Crystal; Space group; Case; Theory; Result
Ti₃Zr₃CN₂; P-31m, #162; m/n superlattice, m = 2, n = 2; HISS; calculated band-gap energy 0.0 eV
Ir₂TiHf; Pmma, #51; m/n superlattice, m = 2, n = 2; SevenNet-l3i5 (machine-learned potential); "G_VRH 50.26 GPa; E_VRH 140.1 GPa; ν (Hill average) 0.394; longitudinal acoustic velocity (polycrystalline average) 4.310 km s⁻¹; aggregate shear-wave velocity V_S 1.804 km s⁻¹; Debye temperature from elastic constants 239.0 K"
PbSnBa₂O₆; P4/mmm, #123; m/n superlattice, m = 1, n = 1; r²SCAN-L; calculated band-gap energy 0.0 eV
Al₂Ag₃Cu₃; P2₁/m, #11; m/n superlattice, m = 2, n = 2; r²SCAN; "mass density 8.153 g/cm^3; average nearest-neighbor distance 2.601 Å; lattice parameter a 4.771 Å; cell parameter along the b axis 5.501 Å; cell parameter along the c axis 8.818 Å; interaxial angle β in the conventional cell 90.05 °"
Sr2OTe; P4/nmm; -; GAM; volume per atom 29 A^3/atom
AuPdVTa₅; Pmm2, #25; m/n superlattice, m = 1, n = 1; rMS-RPBEl; calculated band-gap energy 0.0 eV
CuCaBaLiO₄; Pmm2, #25; m/n superlattice, m = 2, n = 2; HSEsol; calculated band-gap energy 1.8 eV
SnGeO₄; Cmmm, #65; -; mBJ; "strong-absorption edge at α = 10 × 10⁴ cm⁻¹ 5.128 eV; R at 589 nm 8.839 %; n at 589 nm 1.846; extinction coefficient at 589 nm 0.000; n at 193 nm 2.032; extinction coefficient at 193 nm 0.254"
BiZn₂CdSb; P-3m1, #164; m/n superlattice, m = 2, n = 2; HSE; density of states within about 0.4 eV of the Fermi energy 0.236 states/eV per atom
NiCoHf₂; Amm2, #38; -; GGA-PBEsol; density of states within about 0.4 eV of the Fermi energy 0.742 states/eV per atom
WPtSe₄; R-3m, #166; m/n superlattice, m = 1, n = 1; rev-vdW-DF2; density of states within about 0.4 eV of the Fermi energy 0.352 states/eV per atom
SnCs₂GeI₆; R3m, #160; m/n superlattice, m = 2, n = 2; GGA-PBEsol; volume per atom 43 A^3/atom